Calculated properties

TaN [P-6m2], free-standing 0.72 nm thick (0001) film, 5 atomic layers, both faces Ta-terminated, with 6.7 H atoms/nm² adsorbed in an ordered layer on the top face, 300 K, current along [11-20]; DFT-r2SCAN (remark: not checked against measurements; magnetic here, unlike the bulk, perhaps spuriously; functionals differ widely on its moments; not relaxed again in its lowest spin state; another spin state competes); conductance per unit width in the ballistic limit (Fermi energy shifted by -0.2 eV): 5.49 G₀/nm; conductance per unit width in the ballistic limit (Fermi energy shifted by -0.1 eV): 4.74 G₀/nm; conductance per unit width in the ballistic limit (Fermi energy shifted by +0.1 eV): 3.00 G₀/nm; conductance per unit width in the ballistic limit (Fermi energy shifted by +0.2 eV): 2.57 G₀/nm
amorphous In-Ga oxide (In:Ga = 1:1), O atom (bonded to 2 In and 1 Ga at 1.83 to 2.12 Å), defect-free, quenched sample 6; DFT-r2SCAN (remark: such values missed their lab check; a learned potential made the glass); ¹⁷O QCC (C_Q): -2.17 MHz; EFG tensor asymmetry: 0.85
CH2OH(ads) on PF3-precovered Mo(110) with a PF3 areal density of 3.6 × 10^14 cm⁻², 1.12 nm² cell; rev-vdW-DF2; net charge of the adsorbed species by Bader analysis: -0.41 e; change in surface work function after adsorption: -0.10 eV; highest-frequency harmonic mode of the adsorbate: 3532 1/cm
gas-phase reaction Al(CH3)ClI + HI → AlClI2 + CH4; ωB97X-D3(BJ); entropy of the singlet transition state relative to the separated reactants at 298 K and 1 bar: -157.4 J/(mol K); zero-point energy correction to the activation enthalpy from separated reactants (singlet pathway): 0.9 kJ/mol
(CH3)2NNH2* → N(CH3)2* + NH2* over Ir(111) precovered with acetylacetonate at 3.1 nm⁻², 1.61 nm² cell, acac: acetylacetonate; harmonic transition-state theory on optB88-vdW//rev-vdW-DF2 (remark: the same calculation in rev-vdW-DF2 missed its lab check on clean surfaces' barriers; the layer has a lower arrangement that the search missed; the layer rearranges into a higher form than its reference, and a lower one may exist; the search may have missed a lower arrangement of the layer; any barrier to entering the layer is left out; may be too fast, as any rise to the separated fragments isn't counted); log10 of the reactive sticking coefficient at 300 °C, neglecting site blocking by the layer: -4.8
Zn2SnO4 (P4122) with Sb at 1.5×10²¹ cm⁻³ on 6.25% of Zn sites, periodic array of neutral dopants, site beside 4 O, at the undoped r2SCAN lattice, site symmetry 2, no spin-orbit coupling; LAK on r2SCAN geometries (remark: not checked against measurements); calculated in-gap impurity band centroid above the valence band edge: 1.08 eV; calculated lower edge of the in-gap impurity band relative to the VBM: 0.73 eV; calculated upper edge of the in-gap impurity band relative to the VBM: 1.16 eV; occupancy of the in-gap impurity band: 100 %; degree of localisation on Sb of the impurity band in the gap: 29 %; projection of the in-gap impurity band onto the atoms adjacent to Sb: 47 %
OH-terminated α-cristobalite SiO2(101) with 4.9 single Si-OH groups per nm², band of the Si-O stretch of O bonded to Hf and Si (mixed with the Hf-O stretch of O bonded to Hf and Si; one mode per cell) at the reacting site before the step O-HfCl3* + H2 → O-HfHCl2* + HCl (earlier: HfCl4 binds at O-H and loses Cl as HCl), 1.6 nm² cell; DFT-PBEsol (remark: not checked against measurements); IR band intensity per simulation cell (electric field along the surface normal): 310 km/mol
aqueous oxidation of the Si-H bond of Si(OSiH3)(SiH3)2-H (a cluster model of silicon's native oxide) by H2O2 with HF, 3 further explicit waters, etchant at 1 mol/L, its parts already together, multistep oxidation; PBE0-D3(BJ)/SMD//B3LYP-D4 (remark: this method missed its lab check; the change with temperature is unreliable); log10(k_Eyring/s⁻¹) per bond at 80 °C with 1 mol/L pre-associated etchant: -1.9